Compound & Symmetry & System & Functional & Result \\
\hline
Tl2C2O5 & C2/c & - & DD-RSH-CAM with spin-orbit coupling & calculated band-gap energy 5.4 eV \\
Sr$_{5}$Ni$_{3}$Ga$_{2}$O$_{14}$ & #5 & - & r2SCAN meta-GGA & cell volume per atom 12 Å³/atom \\
Ca$_{2}$Ni$_{4}$Al$_{9}$Si$_{5}$ & #164 & - & r2SCAN meta-GGA & cell volume per atom 17 Å³/atom \\
Rb$_{2}$HfTeO$_{6}$ & #225 & - & r2SCAN meta-GGA & dimensionless Fröhlich parameter α (electrons) 1.74; large-polaron binding energy E$_{p}$ (electrons) 127.4 meV; Fröhlich coupling constant for holes 3.86; large-polaron binding energy E$_{p}$ (holes) 291.5 meV; high-frequency dielectric constant ε$_{∞}$ used in the polaron model 4.10; static dielectric constant ε$_{0}$ in the Fröhlich polaron model 17.9 \\
LiCuO$_{2}$ & #12 & - & r2SCAN meta-GGA & magnetic moment per atom 0.0 μB/atom \\
Ni$_{6}$InSb & #225 & H interstitial & r2SCAN meta-GGA & binding energy of a single interstitial H atom 0.40 eV; effective volume of one added hydrogen atom 1.7 Å³ \\
TlTmS$_{2}$ & #166 & - & r2SCAN meta-GGA & cell volume per atom 25 Å³/atom \\
Cs$_{4}$PdPtC$_{4}$ & #164 & (10-10) surface plane & r2SCAN+rVV10 & surface energy 0.3 J/m² \\